DFT results

Crystal & System & Method & Remark & Result \\
\hline
a-In-Zn-O (cation ratio In:Zn = 5:1) & In atom (bonded to 5 O at 2.07 to 2.28 Å) (the lower in coupling of 2 such), melt-quench model no. 6, without defects & r²SCAN with semicore states & such values missed their lab check, which had only other elements; a learned potential made the glass & ¹¹⁵In quadrupolar coupling constant C_Q -251 MHz \\
a-In-Zn-O (cation ratio In:Zn = 2:1) & In atom (bonded to 6 O; 2.53 Å from the defect) at interstitial H (charge -1; as a hydroxyl; nearest metals In at 2.2 Å, In at 2.5 Å, Zn at 2.5 Å, In at 2.9 Å and Zn at 3.2 Å) & LAK on r²SCAN geometries & such values missed their lab check, which had only other elements; a learned potential made the glass; it may ionize in a larger cell; metals trap two of the electrons, and in HSE06 such forms are almost never as stable as charge +1 & ¹¹⁵In quadrupolar coupling constant C_Q 157 MHz \\
a-In–Ga–Zn–O with cation ratio In:Ga:Zn = 3:2:1 & In atom (bonded to 6 O at 2.07 to 2.26 Å), melt-quench model no. 8, without defects & r²SCAN with semicore states & such values missed their lab check, which had only other elements; a learned potential made the glass & ¹¹⁵In quadrupolar coupling constant C_Q 161 MHz \\
a-In–Ga–Zn–O with cation ratio In:Ga:Zn = 3:1:1 & In atom (bonded to 6 O; 3.73 Å from the defect) at an O vacancy holding two H (charge 0; as two H on metals; the missing O was bonded to 1 In and 2 Ga; nearest metals Ga at 2.0 Å, Ga at 2.2 Å, In at 2.7 Å, In at 3.4 Å and In at 3.6 Å) & HSE06 on r²SCAN geometries & such values missed their lab check, which had only other elements; a learned potential made the glass & ¹¹⁵In quadrupolar coupling constant C_Q -228 MHz \\
amorphous In-Ga oxide (In:Ga = 1:5) & In atom (bonded to 5 O; 3.87 Å from the defect) at an O vacancy holding two H (charge +2; as one H on metal and a hydroxyl; the missing O was bonded to 3 Ga; nearest metals Ga at 1.9 Å, Ga at 2.2 Å, Ga at 2.3 Å, In at 3.5 Å and Ga at 3.7 Å) & r²SCAN & such values missed their lab check, which had only other elements; a learned potential made the glass & ¹¹⁵In quadrupolar coupling constant C_Q -292 MHz; η (EFG) 0.67 \\
InGaZnO$_{4}$ (amorphous, low density, 5.24 g/cm³) & In atom (bonded to 4 O; to 5 O without the defect; 3.30 Å from the defect) at interstitial H (charge -1; as a hydroxyl; nearest metals Zn at 2.5 Å, Zn at 2.6 Å, In at 2.8 Å, Ga at 2.9 Å and Zn at 3.1 Å) & HSE06 on r²SCAN geometries & such values missed their lab check, which had only other elements; a learned potential made the glass; the structure isn't a minimum in HSE06; metals trap two of the electrons, and in HSE06 such forms are almost never as stable as charge +1 & ¹¹⁵In quadrupolar coupling constant C_Q 220 MHz \\
amorphous In-Ga-Zn oxide (In:Ga:Zn = 4:1:1) & In atom (bonded to 6 O; 3.07 Å from the defect) at an O vacancy holding one H (charge -1; as H on metal; the missing O was bonded to 3 In; nearest metals In at 1.4 Å, In at 2.2 Å, In at 2.6 Å, In at 3.6 Å and Ga at 3.8 Å) & HSE06 on r²SCAN geometries & such values missed their lab check, which had only other elements; a learned potential made the glass; metals trap two of the electrons, and in HSE06 such forms are almost never as stable as charge +1; includes a lasting rearrangement of the glass & ¹¹⁵In quadrupolar coupling constant C_Q 250 MHz \\
a-In–Ga–Zn–O with cation ratio In:Ga:Zn = 2:1:2 & In atom (bonded to 4 O; 3.58 Å from the defect) at an O vacancy with one H 2.2 Å away (charge -1; as H on metal; the missing O was bonded to 2 In and 1 Zn; the metals nearest to the vacant site are Zn at 1.7 Å, In at 2.0 Å, In at 2.4 Å, Zn at 2.9 Å and Ga at 3.5 Å) & HSE06 on r²SCAN geometries & such values missed their lab check, which had only other elements; a learned potential made the glass; metals trap two of the electrons, and in HSE06 such forms are almost never as stable as charge +1 & ¹¹⁵In quadrupolar coupling constant C_Q 340 MHz \\
a-In–Ga–Zn–O with cation ratio In:Ga:Zn = 1:2:1 & In atom (bonded to 6 O; 3.01 Å from the defect) at interstitial H (charge +1; as a hydroxyl; nearest metals Ga at 2.5 Å, Ga at 2.5 Å, Zn at 2.9 Å, In at 3.0 Å and In at 4.0 Å) & r²SCAN & such values missed their lab check, which had only other elements; a learned potential made the glass; includes a lasting rearrangement of the glass & ¹¹⁵In quadrupolar coupling constant C_Q 217 MHz; η (EFG) 0.73 \\
a-In-Ga-O (cation ratio In:Ga = 1:2) & In atom (bonded to 5 O; to 6 O without the defect; 2.49 Å from the defect) at an O vacancy (charge +2; the missing O was bonded to 2 In and 1 Ga; nearest metals Ga at 2.0 Å, In at 2.1 Å, In at 2.5 Å, In at 3.0 Å and In at 3.2 Å) & LAK on r²SCAN geometries & such values missed their lab check, which had only other elements; a learned potential made the glass & ¹¹⁵In quadrupolar coupling constant C_Q 342 MHz \\
amorphous In-Zn oxide (In:Zn = 1:2) & In atom (bonded to 5 O; to 6 O without the defect; 3.16 Å from the defect) at interstitial H (charge -1; as a hydroxyl; nearest metals Zn at 2.5 Å, Zn at 2.6 Å, Zn at 2.7 Å, Zn at 2.8 Å and Zn at 2.9 Å) & HSE06 on r²SCAN geometries & such values missed their lab check, which had only other elements; a learned potential made the glass; it may ionize in a larger cell; metals trap two of the electrons, and in HSE06 such forms are almost never as stable as charge +1; includes a lasting rearrangement of the glass & ¹¹⁵In quadrupolar coupling constant C_Q -214 MHz \\
a-In-Zn-O (cation ratio In:Zn = 1:1) & In atom (bonded to 5 O and 1 H; to 6 O without the defect; 2.08 Å from the defect) at an O vacancy holding one H (charge +1; as H on metal; the missing O was bonded to 2 In and 2 Zn; nearest metals Zn at 1.9 Å, In at 2.1 Å, Zn at 2.6 Å, In at 3.0 Å and In at 3.6 Å) & r²SCAN & such values missed their lab check, which had only other elements; a learned potential made the glass & ¹¹⁵In quadrupolar coupling constant C_Q 195 MHz; η (EFG) 0.57 \\